Computed values

Compound & Theory & Remark & Result \\
\hline
the gas-phase dissociative electron attachment e⁻ + Pd(allyl)(OH) → Pd(OH)⁻ + allyl & PBE0-D3(BJ)//ωB97X-D3(BJ) & not checked against measurements & Eth (thermochemical, 0 K) 1.44 eV \\
the reaction CH3O* → HCHO* + H* on Co(0001) & rev-vdW-DF2 & this method missed its lab check & intrinsic activation energy of the surface step, from the adsorbed reactant 0.90 eV \\